First-principles data

## monoclinic RbTiVBr6 (C2/c, no. 15)
r2SCAN+U+rVV10 results
calculated Eg^dir: 1.25 eV

## mcbirneyite (Cu3V2O8)
DFT-HSE06 results
calculated Eg^dir: 3.32 eV

## orthorhombic RbFeSeS (Immm, no. 71)
DFT-HSE06 results
calculated Eg^dir: 2.49 eV

## trigonal InGaZrBr6 (P-31c, no. 163)
DFT-HSE06 results
calculated Eg^dir: 2.34 eV
bandgap calculated with spin–orbit coupling (SOC): 2.23 eV

## Mg2CdZn2Se5 (Imm2)
DFT-HSE06 results
calculated Eg^dir: 2.47 eV
bandgap calculated with spin–orbit coupling (SOC): 2.41 eV

## monoclinic K2CaPaS4 (P2/m, no. 10)
DFT-HSE06 results
calculated Eg^dir: 2.06 eV

## LiSbF6 (R-3)
DFT-HSE06 results
calculated Eg^dir: 7.76 eV
bandgap calculated with spin–orbit coupling (SOC): 7.76 eV
calculated minimum direct band gap with spin-orbit coupling: 7.76 eV

## cubic Ag3Sn2Ge3P6 (I-43m, no. 217)
GW (G0W0 from r2SCAN) results
calculated Eg^dir: 0.60 eV
Z factor at the valence band edge: 0.76
QP weight at the CBM: 0.77
bandgap calculated with spin–orbit coupling (SOC): 0.56 eV
calculated minimum direct band gap with spin-orbit coupling: 0.59 eV

## C9H15NO7 (Cc)
DFT-HSE06 results
calculated Eg^dir: 6.55 eV
bandgap calculated with spin–orbit coupling (SOC): 6.50 eV

## orthorhombic CsHg2AlS4 (I222, no. 23)
DFT-HSE06 results
calculated Eg^dir: 2.84 eV
bandgap calculated with spin–orbit coupling (SOC): 2.81 eV
calculated minimum direct band gap with spin-orbit coupling: 2.84 eV

## KHg2VBr8 (P-1)
DFT-HSE06 results
calculated Eg^dir: 2.51 eV
bandgap calculated with spin–orbit coupling (SOC): 2.48 eV

## monoclinic Bi2MnF8 (C2/m, no. 12)
DFT-HSE06 results
calculated Eg^dir: 5.09 eV
bandgap calculated with spin–orbit coupling (SOC): 4.42 eV

## tetragonal C24H20BRb (I-42m, no. 121)
r2SCAN+rVV10 results
calculated Eg^dir: 4.03 eV

## C18H16N2O6 (P-1)
DFT-HSE06 results
calculated Eg^dir: 3.27 eV
bandgap calculated with spin–orbit coupling (SOC): 3.27 eV

## monoclinic C4H10N8NiS2 (C2/c, no. 15)
DFT-HSE06 results
calculated Eg^dir: 4.30 eV
bandgap calculated with spin–orbit coupling (SOC): 4.28 eV

## CuMo2O7 (P2/c)
DFT-HSE06 results
calculated Eg^dir: 3.58 eV

## orthorhombic CuMgPtO4 (Imma, no. 74)
DFT-HSE06 results
calculated Eg^dir: 2.18 eV

## rhombohedral Ba3Al2(HPO3)6 (R-3, no. 148)
DFT-HSE06 results
calculated Eg^dir: 7.26 eV
bandgap calculated with spin–orbit coupling (SOC): 7.11 eV

## orthorhombic BaFe(PO4)(OH) (P2_12_12_1, no. 19)
DFT-HSE06 results
calculated Eg^dir: 4.20 eV

## NaLiZn2Br6 (C2/c)
DFT-HSE06 results
calculated Eg^dir: 4.47 eV
bandgap calculated with spin–orbit coupling (SOC): 4.39 eV

## C18H16N2O (P-1)
DFT-HSE06 results
calculated Eg^dir: 2.93 eV
bandgap calculated with spin–orbit coupling (SOC): 2.85 eV

## monoclinic K3ErBi2Te6 (C2/m, no. 12)
DFT-HSE06 results
remark: 4f levels left out
calculated Eg^dir: 2.44 eV

## monoclinic Fr3Rb2Br5 (C2/m, no. 12)
DFT-HSE06 results
calculated Eg^dir: 5.17 eV
bandgap calculated with spin–orbit coupling (SOC): 4.93 eV
calculated minimum direct band gap with spin-orbit coupling: 4.96 eV

## triclinic C14H10CuN2O8 (P-1, no. 2)
DFT-HSE06 results
calculated Eg^dir: 3.03 eV

## PmSmTb2N4 (P2/m)
DFT-r2SCAN results
remark: 4f levels left out
calculated Eg^dir: 0.22 eV

## Sr4Ta2O9 (P-3c1)
DFT-HSE06 results
calculated Eg^dir: 5.78 eV
bandgap calculated with spin–orbit coupling (SOC): 5.78 eV
calculated minimum direct band gap with spin-orbit coupling: 5.78 eV
experiment: Sr4Ta2O9 (cubic): band gap = 4.81 eV (powder)

## monoclinic NaTl2SbCl6 (P2_1/c, no. 14)
DFT-HSE06 results
calculated Eg^dir: 4.08 eV
bandgap calculated with spin–orbit coupling (SOC): 3.77 eV
calculated minimum direct band gap with spin-orbit coupling: 3.90 eV

## rhombohedral KTlPb2Cl6 (R3, no. 146)
DFT-HSE06 results
calculated Eg^dir: 4.21 eV
bandgap calculated with spin–orbit coupling (SOC): 3.00 eV
calculated minimum direct band gap with spin-orbit coupling: 3.03 eV

## tetragonal Cs3Ca2At2Br5 (I4/mmm, no. 139)
DFT-HSE06 results
calculated Eg^dir: 4.66 eV
bandgap calculated with spin–orbit coupling (SOC): 3.81 eV
calculated minimum direct band gap with spin-orbit coupling: 3.81 eV

## CsZnPdF6 (Imma)
DFT-HSE06 results
calculated Eg^dir: 2.66 eV

## triclinic ordered Ge0.4375Si0.5625 (P1, no. 1)
DFT-HSE06 results
calculated Eg^dir: 1.10 eV
bandgap calculated with spin–orbit coupling (SOC): 1.00 eV

## monoclinic Sr4BiO7 (P2_1, no. 4)
DFT-HSE06 results
calculated Eg^dir: 2.40 eV
bandgap calculated with spin–orbit coupling (SOC): 2.39 eV